Calculated properties

When an O atom (bonded to 4 Zn at 1.92 to 2.11 Å) (the higher in coupling of 2 such) in amorphous ternary oxide containing indium and zinc in a mole ratio of 1 to 5 (quenched sample no. 6, free of defects) is calculated with r2SCAN with semicore states (remark: such values missed their lab check; a learned potential made the glass; the sign means little, as η is near 1), the C_Q(¹⁷O) is 2.38 MHz.

We ran PBEsol on Be migration by the interstitial mechanism in rutile GeO2 (space group P42/mnm) (path: the lowest for long-range travel along one line, charge +2) (remark: not checked against measurements) and found that its lowest eigenvalue of the saddle-point elastic dipole tensor relative to the orientation-averaged ground state (positive for lattice expansion) is -3.2 eV, its intermediate principal value of the saddle-point elastic dipole tensor relative to the orientation-averaged ground state (positive = expansive) is -0.2 eV and its highest principal value of the activation elastic dipole tensor (saddle point minus orientation-averaged ground state, positive for expansion) is 3.0 eV.

When the decomposition of chemisorbed or physisorbed HfH(NH₂)Cl to surface-bound Hf(NH₂)Cl and H on Hf/N-terminated HfN(100) is calculated with r2SCAN+rVV10//rev-vdW-DF2 (remark: the same calculation in rev-vdW-DF2 missed its lab check), the forward activation barrier from the adsorbed reactant is 0.73 eV.

When substitutional Sn paired with Co in an interstitial position in diamond cubic Si (charge +1, spin 1, about C2v symmetry, nucleus: Co with 9 Si at 2.40 to 2.77 Å and 1 Sn at 2.85 Å, part of the defect and with the most spin) is calculated with DD-PBE0 on HSE06 geometries (remark: transition-metal guests' couplings missed their lab check; the orbital term is left out, and may be large), the isotropic HFC a_iso for cobalt-59 is -104 MHz and the b(⁵⁹Co) (defined by A_∥ = a + 2b) is -2.76 MHz.